According to HSE06-D3(BJ)//r²SCAN+rVV10, H2 adsorbed on a full inhibitor layer of pivalic acid (bound by tBuCOOH + OH* → C5H9O2* + H2O; 2.8 per nm²) on amorphous SiO$_{2}$ film surface with an areal OH density of 4.1/nm² (1.45 nm² of surface per supercell) (remark: r2SCAN+rVV10 missed its lab check on layers' densities and losses; one patch of a glass that a learned potential made; the slab has a lower form) has a molecular adsorption energy (negative if bound) of -0.13 eV.

At the optB88-vdW//r²SCAN+rVV10 level, tricarbonyl(cycloheptatriene)molybdenum adsorbed on a full inhibitor layer of trimethoxy(propyl)silane (bound by Si(nPr)(OMe)3 → SiC5H13O2* + CH2O* + ½ H2; 2.0 per nm²) on bare W(110) slab (1.48 nm² of surface per supercell) (remark: not checked against measurements) shows a molecular adsorption energy (negative if bound) of -1.07 eV.

At the r²SCAN+rVV10 level, (ethylcyclopentadienyl)(pyrrolyl)ruthenium adsorbed on a full inhibitor layer of acetylacetone (enol) (bound by Hacac → C5H7O2* + ½ H2; 2.5 per nm²) on bare Ru(0001) (1.57 nm² cell) (remark: not checked against measurements) shows a molecular adsorption energy (negative if bound) of -0.93 eV.

At the rev-vdW-DF2//r²SCAN+rVV10 level, dicarbonyl(cyclopentadienyl)(ethyl)ruthenium adsorbed on a full inhibitor layer of acetic acid (bound by AcOH + NH2* → C2H3O2* + NH3; 4.3 per nm²) on amorphous Si$_{3}$N$_{4}$, surface groups: 4.3 NH$_{2}$/nm² + 4.3 NH/nm² (1.16 nm² of surface per supercell) (remark: not checked against measurements; one patch of a glass that a learned potential made; the slab has a lower form) shows a molecular adsorption energy (negative if bound) of -0.73 eV.